We ran HSE06 on r2SCAN+rVV10 geometries on single-layer SnS-type SnGeS2 with upper Ge/S and lower Sn/S atoms (geometry optimization started from a polar phase) (remark: not checked against measurements) and found that its in-plane 2D polarization is 454 pC/m, its electrostatic potential step (vacuum above minus below) is -0.460 V and its effective charge of a metal atom over its polar displacement is 4.1 e.
We ran HSE06 on r2SCAN+rVV10 geometries on the NbOI2-type NbOF2 monolayer (geometry optimization started from a polar phase) (remark: not checked against measurements; another form is lower than the polar one) and found that its in-plane 2D polarization is 114 pC/m and its effective charge of a metal atom over its polar displacement is 9.8 e.